Calculated properties

r2SCAN gives the point defect F_O in SrPd3O4 [No. 223] (1 in 16) a N(E) within ~0.4 eV of EF of 0.204 states/eV per atom.
PBEsol+U predicts that the (11-20) facet of copper chromium disulfide (CuCrS2) [No. 160] (6.9 Å film) has a total magnetic moment per atom of 0.8 Bohr magnetons per atom.
PBEsol predicts that Sr2HfSnO6 [Pmna] has a D_calc of 7.060 g/cm³, an avg. NN distance rNN of 2.151 Å, an a of 5.746 Å, a unit-cell parameter b of 8.056 Å, a cell parameter along the c axis of 5.776 Å and a mean bond length at the Sn site for 6-fold coordination of 2.066 Å.
HSE06@PBE gives GaAlN2 [P3m1] a calculated smallest valence-to-conduction band gap at the same k-point of 3.875 eV.
SCAN gives the neutral point defect V_Al in NbRu2Al [No. 225] (32-atom cell, from the pure elements) (remark: doubtful: it includes the strain energy of another functional's geometry) a defect formation energy of 5.4 eV.
PBEsol predicts that the (10-10) surface of wurtzite CdTe [P63mc] (3.9 Å film) (remark: doubtful: it includes the strain energy of another functional's geometry) has a surface energy γ of 0.2 J/m^2.
optB88-vdW predicts that a 2D form of W4S3O5 [No. 8] (1 layer) (remark: doubtful) has an ionisation energy of 5.4 eV.
PBE gives a 2D form of tolbachite (copper(II) chloride) [No. 12] (2 layers) an E_vac − E_CBM of 6.5 eV.